HSE06 predicts that the (100) facet of orthorhombic GaS (space group #58) (10.4 Å thick film) has an EA of 3.8 eV.